| Compound | Symmetry | System | Method | Remark | Result | observed |
|---|---|---|---|---|---|---|
| Mg3Co4Ga | P4/mmm | on the lattice of Mg3Rh4Ga | GGA-PBEsol | - | transverse speed of sound in a polycrystal 2.823 km/s; elastic Debye temperature 384.1 K | - |
| ordered MgSe0.5Te0.5 | Cm, monoclinic | Cm ordering | MACE-MPA-0 (machine-learned potential) | - | transverse speed of sound in a polycrystal 2.047 km/s; elastic Debye temperature 218.7 K | - |
| Ga2AlAs2P | P3m1 | - | r2SCAN meta-GGA | - | transverse speed of sound in a polycrystal 3.345 km/s; elastic Debye temperature 394.5 K | - |
| NbAg2 | Immm, orthorhombic | with the lattice vectors of NbPd2 | GGA-PBEsol | - | transverse speed of sound in a polycrystal 2.447 km/s; elastic Debye temperature 331.4 K | - |
| Ru3Ni | Imm2, orthorhombic | - | GGA-PBEsol | - | transverse speed of sound in a polycrystal 3.539 km/s; elastic Debye temperature 504.1 K | - |
| Hg2Cd2S2TeSe | P1, triclinic | - | PET-OMAD-S (machine-learned potential) | - | transverse speed of sound in a polycrystal 1.459 km/s; elastic Debye temperature 161.2 K | - |
| PdS5 | C2/m, monoclinic | - | r2SCAN meta-GGA | doubtful: it relaxed to a cell whose proportions differ from the given one's by over 8% | transverse speed of sound in a polycrystal 2.096 km/s; elastic Debye temperature 251.7 K | - |
| Be2Si2P3As | C2 | - | r2SCAN meta-GGA | - | transverse speed of sound in a polycrystal 5.012 km/s; elastic Debye temperature 637.7 K | - |
| TaNb2W5 | Cmmm | - | PET-MAD-S 1.6 (machine-learned potential) | - | transverse speed of sound in a polycrystal 2.278 km/s; elastic Debye temperature 296.8 K | - |
| VFeGaC | P-3m1, trigonal | - | r2SCAN meta-GGA | - | transverse speed of sound in a polycrystal 3.810 km/s; elastic Debye temperature 564.7 K | - |
| SnHg3S4 | P-43m, cubic | - | GGA-PBEsol | doubtful: two programs disagree under PBEsol | transverse speed of sound in a polycrystal 0.716 km/s | - |
| W2MoCrN4 | P-62m, hexagonal | - | PET-OMat-S (machine-learned potential) | - | transverse speed of sound in a polycrystal 3.965 km/s; elastic Debye temperature 615.8 K | - |
| EuCu | P6_3/mmc, hexagonal | - | GGA-PBEsol | - | transverse speed of sound in a polycrystal 1.385 km/s; elastic Debye temperature 155.6 K | - |
| Au2SnBi | P-6m2, hexagonal | ordering with P-6m2 symmetry, 50% of pairs unlike | PET-OMat-S (machine-learned potential) | - | transverse speed of sound in a polycrystal 0.943 km/s; elastic Debye temperature 108.7 K | - |
| NaBiS2 | Cm | - | PET-OMAD-S (machine-learned potential) | - | transverse speed of sound in a polycrystal 1.909 km/s; elastic Debye temperature 220.6 K | - |
| Pb3MgSnSe5 | R-3m | R-3m order with 33% unlike pairs | PET-OMat-S (machine-learned potential) | - | transverse speed of sound in a polycrystal 1.801 km/s; elastic Debye temperature 197.6 K | - |
| radium oxide (RaO) | P6_3/mmc, hexagonal | - | GGA-PBEsol | - | transverse speed of sound in a polycrystal 1.701 km/s; elastic Debye temperature 203.0 K | - |
| VCr | Imma, orthorhombic | - | GGA-PBEsol | - | transverse speed of sound in a polycrystal 3.331 km/s; elastic Debye temperature 487.9 K | - |
| MoCu2 | I4/mmm, tetragonal | - | GGA-PBEsol | - | transverse speed of sound in a polycrystal 2.688 km/s; elastic Debye temperature 385.8 K | - |
| Pb4SbBr5 | C2/m, monoclinic | - | GGA-PBEsol | - | transverse speed of sound in a polycrystal 1.119 km/s; elastic Debye temperature 112.3 K | - |
| Al2SSeTe | P1, triclinic | ordering with P1 symmetry, 62% of pairs unlike | PET-OMat-S (machine-learned potential) | - | transverse speed of sound in a polycrystal 2.201 km/s; elastic Debye temperature 240.4 K | - |
| Ir2Si | Fm-3m | - | vdW-DF-cx | - | transverse speed of sound in a polycrystal 2.025 km/s; elastic Debye temperature 277.6 K | - |
| niobium (Nb) | Fd-3m, cubic | - | r2SCAN meta-GGA | - | transverse speed of sound in a polycrystal 2.409 km/s; elastic Debye temperature 304.7 K | Nb (Im-3m): transverse speed of sound 2.076 km/s (298 K, quasi-isotropic); Nb (bcc, Im-3m): Debye temperature 276 K |
| InBPSb | P3m1, trigonal | - | r2SCAN meta-GGA | - | transverse speed of sound in a polycrystal 3.080 km/s; elastic Debye temperature 363.4 K | - |
| CuHg2GaSe4 | Aem2, orthorhombic | - | PET-OMat-S (machine-learned potential) | - | transverse speed of sound in a polycrystal 1.670 km/s; elastic Debye temperature 187.5 K | - |
| TaNb2Mo3 | I4/mmm, tetragonal | ordering with I4/mmm symmetry, 67% of pairs unlike | PET-OMat-S (machine-learned potential) | - | transverse speed of sound in a polycrystal 2.297 km/s; elastic Debye temperature 300.7 K | - |
| CdHg2ZnS4 | Ama2 | - | Stillinger-Weber (force field) | - | transverse speed of sound in a polycrystal 2.106 km/s; elastic Debye temperature 244.5 K | - |
| Ti2FeIrCo2Al2 | P-4m2, tetragonal | - | r2SCAN meta-GGA | doubtful | transverse speed of sound in a polycrystal 3.762 km/s; elastic Debye temperature 530.3 K | - |
| Cd4SeSPo2 | Aem2, orthorhombic | - | GGA-PBEsol | - | transverse speed of sound in a polycrystal 1.423 km/s; elastic Debye temperature 151.4 K | - |
| SrAg6Si2 | P4/mmm, tetragonal | with the lattice vectors of CaAg6Si2 | r2SCAN meta-GGA | doubtful | transverse speed of sound in a polycrystal 2.262 km/s; elastic Debye temperature 286.1 K | - |
| SnGe11 | C222 | - | GFN1-xTB (tight binding) | - | transverse speed of sound in a polycrystal 2.531 km/s; elastic Debye temperature 288.2 K | - |
| NbMn8Ni3 | P3m1, trigonal | - | r2SCAN meta-GGA | doubtful | transverse speed of sound in a polycrystal 2.196 km/s; elastic Debye temperature 307.6 K | - |